Simulation summary

zinc-blende SiGe [F4̄3m], (110) surface plane, 7.8 Å layer with hydrogen surface passivation by rSCAN => computed band-gap energy 1.48 eV; vs experiment: Si0.5Ge0.5 (alloy, amorphous): optical gap 1.45 eV (film, hydrogenated a-Si,Ge:H, about 50 at.% Ge, glow discharge, Tauc plot)
cubic magnesium monoxide [Fm3̄m], (001) surface plane, slab thickness = 12.7 Å by DFT-PBE => average nearest-neighbor distance 2.117 Å, film thickness measured between the outermost atomic centers 10.68 Å, closest atom–atom distance 2.105 Å
trigonal Co₂NiSi₆ [P3̄m1], Mn-on-Co substitution, 25% Mn substitution by DFT-PBE => a 3.797 Å, length of lattice vector c 9.454 Å, mean dopant-site bond length (CN = 8) 2.380 Å, volumetric strain based on volume per atom 1.358 %
hexagonal HfSeTe [P6̄m2], Ta-on-Hf substitution (next to 6 Se), 1/8 substitution by PET-OMAD-S (machine-learned potential) (remark: doubtful: it includes the strain energy of another functional's geometry) => substitutional energy 1.58 eV
columbium carbide, (001)-oriented slab, with a thickness of about 11 Å by DFT-PBE => workfunction 3.65 eV
triclinic Zn₄Si₃GeN₈ [P1], C-on-N substitution (site 6 of 8), 1/16 substitution by DFT-r2SCAN => substitutional energy 3.73 eV
tetragonal Rb₂NiO₂ [I4/mmm] by DFT-HSE06 => maximum atom-resolved spin moment 1.413 Bohr magnetons
monoclinic PtLiAgH₂ [C2/c] by PET-OMat-S (machine-learned potential) => GH 27.68 GPa, Young's modulus E in the Hill approximation 73.04 GPa, ω_max(Γ) of the simulation cell 1929 cm^-1, Poisson's ratio (Voigt–Reuss–Hill average) 0.320, longitudinal sound velocity vl (polycrystalline) 3.374 km s⁻¹, speed of sound (shear waves, polycrystal) 1.738 km s⁻¹
trigonal TaWS₂Se₂ [P3m1] by DFT (LDA) (remark: doubtful: the average over energy may be far from the value at the Fermi level itself, and can even change the other way) => density of states within about 0.4 eV of the Fermi energy 0.354 states/eV per atom
rhombohedral Hf₄ZrC₅ [R3̄m], neutral antisite Zr on the Hf sublattice (site 2 of 2), periodic cell with 30 atoms by DFT-PBE => average outward breathing displacement of the defect's nearest neighbours 0.014 Å, displacement d_max of the most displaced host atom 0.014 Å
tetragonal SnSiGe₂ [I4̄2d], (110) surface plane, 4.2 Å layer with hydrogen surface passivation by HSE06@PBE => EA 2.92 eV
trigonal Cd₅MgS₅Se [P31m] by DFT-r2SCAN => computed minimum direct band gap 1.841 eV